Relaxed structures from a DFT study of these cases:
- bulk wurtzite AlN; stress-free
- bulk bcc Cr; stress-free
- a shorted capacitor of wurtzite AlN (0001) between Cr(111) electrodes; 8 cation planes thick, bcc Cr strained to fit the film, abrupt single-domain model

They can include metastable forms, forms that only their symmetry keeps from distorting, and reference structures, such as a clean host or a free molecule. Many lattices were held, and may come from another functional. Learned potentials proposed many of the starting structures, and made any amorphous part.

A periodic stack of film and electrode (56 Al, 40 Cr and 56 N atoms), relaxed in r2SCAN+rVV10 with its third lattice vector free:
152
Lattice="-1.5503 8.0558 0 -7.7517 2.6853 0 2.4876 0.4618 28.405" pbc="T T T"
Al -2.934 5.273 0.04
Al -1.666 8.021 0.039
Al -7.674 8.236 0.038
N -6.157 5.385 1.731
N -4.606 2.723 1.853
N -1.486 2.688 1.852
N -3.036 5.343 1.914
N -7.68 8.109 1.913
N -4.626 8.06 1.852
N -1.552 8.075 1.914
Al -6.17 3.607 2.43
Al -7.69 6.286 2.429
Al -4.611 6.262 2.429
Al -1.538 0.912 2.487
Al -3.042 3.566 2.487
Al -1.505 6.281 2.506
Al -6.138 8.992 2.486
N -6.156 3.604 4.336
N -7.696 6.276 4.335
N -4.612 6.273 4.336
N -1.515 0.909 4.373
N -3.049 3.585 4.373
N -1.504 6.279 4.383
N -6.149 8.974 4.373
Al -3.06 5.382 4.95
Al -7.699 8.064 4.949
Al -1.503 8.076 4.95
Al -4.609 2.706 4.957
Al -1.495 2.7 4.956
Al -6.155 5.384 4.951
Al -4.608 8.062 4.956
N -4.607 2.7 6.847
N -1.498 2.7 6.847
N -6.154 5.382 6.845
N -3.057 5.385 6.845
N -7.704 8.063 6.845
N -4.604 8.063 6.847
N -1.499 8.07 6.845
Al -1.502 0.907 7.435
Al -6.154 3.593 7.446
Al -3.053 3.593 7.435
Al -7.703 6.277 7.446
Al -4.605 6.277 7.445
Al -1.503 6.278 7.438
Al -6.154 8.963 7.435
N -6.153 3.592 9.338
N -3.053 3.59 9.325
N 0.048 3.591 9.338
N -4.605 6.278 9.337
N -1.503 6.277 9.338
N -6.152 8.964 9.326
N -3.055 8.964 9.325
Al -4.599 2.695 9.927
Al -1.507 2.694 9.925
Al -6.153 5.382 9.932
Al -3.056 5.374 9.924
Al -7.696 8.069 9.926
Al -4.603 8.072 9.924
Al -1.508 8.074 9.926
N -4.597 2.693 11.817
N -1.511 2.693 11.815
N -6.154 5.379 11.824
N -3.061 5.367 11.814
N -7.69 8.07 11.818
N -4.603 8.074 11.814
N -1.514 8.08 11.818
Al -6.146 3.58 12.404
Al -3.052 3.579 12.435
Al 0.036 3.586 12.398
Al -4.601 6.289 12.4
Al -1.508 6.277 12.368
Al -6.14 8.97 12.432
Al -3.068 8.97 12.435
N -1.514 6.276 14.229
N -6.141 3.57 14.291
N -3.042 3.571 14.344
N 0.031 3.583 14.283
N -4.603 6.297 14.285
N -6.138 8.98 14.339
N -3.083 8.971 14.346
Al -6.153 5.376 14.822
Al -3.047 5.39 14.849
Al 0.028 5.393 14.821
Al -1.515 8.047 14.841
Al -4.6 2.712 14.973
Al -1.481 2.696 14.978
Al -4.62 8.053 14.978
N -6.155 5.371 16.67
N -3.041 5.391 16.704
N 0.004 5.42 16.669
N -1.537 8.023 16.695
N -1.419 2.688 16.971
N -4.596 2.756 16.954
N -4.673 8.017 16.97
Al 0.241 1.657 17.41
Al -4.603 4.699 17.439
Al -6.381 7.071 17.377
Al -0.021 7.152 17.417
Al -1.509 4.605 17.46
Al -3 7.114 17.506
Al -4.58 9.849 17.514
Cr -1.075 2.69 19.18
Cr -4.709 2.98 19.218
Cr -4.949 7.764 19.247
Cr -1.326 6.311 19.576
Cr 0.253 4.546 19.901
Cr -3.679 5.88 19.903
Cr -0.663 8.582 19.91
Cr -4.442 9.829 20.115
Cr -6.04 5.387 20.558
Cr -2.182 4.059 20.727
Cr -2.863 8.139 20.718
Cr -6.774 9.37 20.74
Cr -0.553 2.31 21.503
Cr -4.514 3.61 21.482
Cr -5.222 7.605 21.524
Cr -1.359 6.307 21.647
Cr 0.204 4.502 22.307
Cr -3.723 5.848 22.282
Cr -0.579 8.559 22.339
Cr -4.481 9.869 22.409
Cr -2.158 4.057 23.099
Cr -6.013 5.403 23.076
Cr -2.91 8.103 23.112
Cr -6.777 9.434 23.191
Cr -0.591 2.287 23.857
Cr -4.432 3.624 23.937
Cr -5.255 7.604 23.946
Cr -1.382 6.33 23.98
Cr 0.139 4.487 24.695
Cr -3.689 5.863 24.659
Cr -0.573 8.58 24.715
Cr -4.418 9.846 24.741
Cr 1.785 2.671 25.518
Cr -2.118 4.144 25.54
Cr 0.97 6.748 25.482
Cr -2.987 8.07 25.544
Cr -0.564 2.268 26.111
Cr -4.293 3.595 26.173
Cr -1.424 6.452 26.19
Cr -5.332 7.512 26.181
N -5.245 4.867 27.609
N -2.038 4.978 27.614
N -3.736 7.7 27.613
N -0.571 2.269 27.925
N 1.157 4.974 27.869
N -0.64 7.473 27.871
N -5.329 10.468 27.869
Al -3.675 5.848 28.174
Al -2.161 3.214 28.332
Al 1.045 3.171 28.332
Al -2.146 8.475 28.332
